Q: What does HISS give for the vacancy-O pair (v_C–O_C) in 4H-SiC (hk configuration on C sites, total magnetic moment 0 μ_B for q = +2 and 1 μ_B for q = +1) (remark: such values missed their lab check)?
A: The vertical emission energy if radiative (electron capture at charge +2) is 1.46 eV, the vertical photoionization energy (electron release from charge +1) is 2.70 eV, the vertical emission energy if radiative (hole capture at charge +1) is 0.98 eV and the vertical photoionization energy (hole release from charge +2) is 2.22 eV.

Task: estimate the HSE06 result for the vacancy-Mg pair (v_O–Mg_Hf) in baddeleyite-type HfO2 (oxygen site having 3 hafnium neighbours, mean distance 2.08 Å, excess of spin-up over spin-down worth 0 μB at charge +2 and 1 μB at charge +1) (remark: one charge is never the lowest (negative U); such energies were too low in their lab check).
Answer: vertical emission energy if radiative (electron capture at charge +2) 0.51 eV

Q: What does DD-r2SCAN give for the Ga-Au pair (Ga_Si–Au_Si) in Si (spin state with total moment 2 μB for defect charge 0 and 1 μB for defect charge -1) (remark: the spin is unsure; such values missed their lab check)?
A: The vertical emission energy if radiative (electron capture at charge 0) is 0.34 eV, the vertical photoionization energy (electron release from charge -1) is 0.62 eV, the vertical emission energy if radiative (hole capture at charge -1) is 0.53 eV and the vertical photoionization energy (hole release from charge 0) is 0.81 eV.

Q: What does r²SCAN give for interstitial O in monoclinic ZrO2 (space group P21/c) (net spin 1 μB at charge -1 and 0 μB at charge -2) (remark: one charge is never the lowest (negative U); such energies were too low in their lab check)?
A: The vertical emission energy if radiative (electron capture at charge -1) is 1.13 eV.